First-principles data

r2SCAN run on AlP in P42/mnm finished: root-mean-square displacement of Al along one axis at 298 K = 0.090 Å, root-mean-square displacement of P along one axis at 298 K = 0.086 Å
r2SCAN run on orthorhombic S₃Sr₂Zn in Pnma finished: root-mean-square displacement of Sr along one axis at 298 K = 0.100 Å, root-mean-square displacement of Zn along one axis at 298 K = 0.099 Å, root-mean-square displacement of S along one axis at 298 K = 0.095 Å
r2SCAN+rVV10 run on orthorhombic KInBr₄ (potassium tetrabromoindate) in Pnna finished: root-mean-square displacement of K along one axis at 298 K = 0.192 Å, root-mean-square displacement of In along one axis at 298 K = 0.173 Å, root-mean-square displacement of Br along one axis at 298 K = 0.206 Å
r2SCAN run on hexagonal Ba₃MoO₉Rh₂ in P6₃/mmc finished: root-mean-square displacement of Ba along one axis at 298 K = 0.084 Å, root-mean-square displacement of Rh along one axis at 298 K = 0.055 Å, root-mean-square displacement of Mo along one axis at 298 K = 0.056 Å, root-mean-square displacement of O along one axis at 298 K = 0.085 Å
r2SCAN run on monoclinic MgTi₂O₅ (magnesium dititanate) in C2/c finished: root-mean-square displacement of Mg along one axis at 298 K = 0.073 Å, root-mean-square displacement of Ti along one axis at 298 K = 0.065 Å, root-mean-square displacement of O along one axis at 298 K = 0.073 Å
r2SCAN+rVV10 run on trigonal Mn₂Sb₂Sr in P3̄m1 finished: root-mean-square displacement of Sr along one axis at 298 K = 0.105 Å, root-mean-square displacement of Mn along one axis at 298 K = 0.108 Å, root-mean-square displacement of Sb along one axis at 298 K = 0.099 Å
r2SCAN run on L12 CuNi₃ finished: root-mean-square displacement of Ni along one axis at 298 K = 0.067 Å, root-mean-square displacement of Cu along one axis at 298 K = 0.066 Å
r2SCAN+U+rVV10 run on tetragonal Br₂Fe₂O₅Sr₃ in I4/mmm finished: root-mean-square displacement of Sr along one axis at 298 K = 0.093 Å, root-mean-square displacement of Fe along one axis at 298 K = 0.071 Å, root-mean-square displacement of O along one axis at 298 K = 0.098 Å, root-mean-square displacement of Br along one axis at 298 K = 0.101 Å
r2SCAN+U run on Fe3Ge2O8 in P21/c finished: root-mean-square displacement of Fe along one axis at 298 K = 0.070 Å, root-mean-square displacement of Ge along one axis at 298 K = 0.062 Å, root-mean-square displacement of O along one axis at 298 K = 0.078 Å
r2SCAN run on monoclinic BiF₇Ge in P2₁ finished: root-mean-square displacement of Bi along one axis at 298 K = 0.083 Å, root-mean-square displacement of Ge along one axis at 298 K = 0.079 Å, root-mean-square displacement of F along one axis at 298 K = 0.128 Å
r2SCAN run on orthorhombic B₂Na₂S₅ in Pnma finished: root-mean-square displacement of Na along one axis at 298 K = 0.213 Å, root-mean-square displacement of B along one axis at 298 K = 0.152 Å, root-mean-square displacement of S along one axis at 298 K = 0.167 Å
r2SCAN run on trigonal Li₂ZrN₂ (lithium zirconium nitride) in P3̄m1 finished: root-mean-square displacement of Li along one axis at 298 K = 0.093 Å, root-mean-square displacement of Zr along one axis at 298 K = 0.061 Å, root-mean-square displacement of N along one axis at 298 K = 0.064 Å
r2SCAN+rVV10 run on monoclinic BrIRh₂Te₂ in Cm finished: root-mean-square displacement of Rh along one axis at 298 K = 0.093 Å, root-mean-square displacement of Te along one axis at 298 K = 0.095 Å, root-mean-square displacement of I along one axis at 298 K = 0.102 Å, root-mean-square displacement of Br along one axis at 298 K = 0.109 Å
r2SCAN run on cubic CsMgF₃ (cesium magnesium fluoride) in Pm3̄m finished: root-mean-square displacement of Cs along one axis at 298 K = 0.087 Å, root-mean-square displacement of Mg along one axis at 298 K = 0.084 Å, root-mean-square displacement of F along one axis at 298 K = 0.097 Å
r2SCAN run on orthorhombic RbDy(SO₄)₂ (rubidium dysprosium sulfate) in Pnna finished: root-mean-square displacement of Rb along one axis at 298 K = 0.134 Å, root-mean-square displacement of Dy along one axis at 298 K = 0.086 Å, root-mean-square displacement of S along one axis at 298 K = 0.084 Å, root-mean-square displacement of O along one axis at 298 K = 0.105 Å
r2SCAN run on monoclinic CKN₃O₂ in P2₁/c finished: root-mean-square displacement of K along one axis at 298 K = 0.169 Å, root-mean-square displacement of C along one axis at 298 K = 0.159 Å, root-mean-square displacement of O along one axis at 298 K = 0.195 Å, root-mean-square displacement of N along one axis at 298 K = 0.171 Å
r2SCAN run on monoclinic Ca₂CdO₆Te in P2₁/c finished: root-mean-square displacement of Ca along one axis at 298 K = 0.087 Å, root-mean-square displacement of Cd along one axis at 298 K = 0.079 Å, root-mean-square displacement of Te along one axis at 298 K = 0.058 Å, root-mean-square displacement of O along one axis at 298 K = 0.092 Å
r2SCAN+rVV10 run on tetragonal Cu₂GaInTe₄ in I4̄ finished: root-mean-square displacement of Cu along one axis at 298 K = 0.130 Å, root-mean-square displacement of In along one axis at 298 K = 0.116 Å, root-mean-square displacement of Ga along one axis at 298 K = 0.112 Å, root-mean-square displacement of Te along one axis at 298 K = 0.106 Å
r2SCAN+U run on VP2O7 in Fdd2 finished: root-mean-square displacement of V along one axis at 298 K = 0.088 Å, root-mean-square displacement of P along one axis at 298 K = 0.082 Å, root-mean-square displacement of O along one axis at 298 K = 0.114 Å
r2SCAN run on monoclinic N₂S₃Sc₄ in C2/m finished: root-mean-square displacement of Sc along one axis at 298 K = 0.072 Å, root-mean-square displacement of N along one axis at 298 K = 0.075 Å, root-mean-square displacement of S along one axis at 298 K = 0.083 Å
r2SCAN run on orthorhombic Ag₂GeS₄Sn in Pmn2₁ finished: root-mean-square displacement of Ag along one axis at 298 K = 0.179 Å, root-mean-square displacement of Sn along one axis at 298 K = 0.141 Å, root-mean-square displacement of Ge along one axis at 298 K = 0.114 Å, root-mean-square displacement of S along one axis at 298 K = 0.132 Å
r2SCAN run on tetragonal Ca₄GeP₄ in P4₂/nmc finished: root-mean-square displacement of Ca along one axis at 298 K = 0.102 Å, root-mean-square displacement of Ge along one axis at 298 K = 0.085 Å, root-mean-square displacement of P along one axis at 298 K = 0.095 Å
r2SCAN+U run on monoclinic CeLiO₂ in P2₁/c finished: root-mean-square displacement of Li along one axis at 298 K = 0.120 Å, root-mean-square displacement of Ce along one axis at 298 K = 0.069 Å, root-mean-square displacement of O along one axis at 298 K = 0.085 Å
r2SCAN+rVV10 run on orthorhombic Ag₆SnTe₄ in Fmm2 finished: root-mean-square displacement of Ag along one axis at 298 K = 0.175 Å, root-mean-square displacement of Sn along one axis at 298 K = 0.164 Å, root-mean-square displacement of Te along one axis at 298 K = 0.145 Å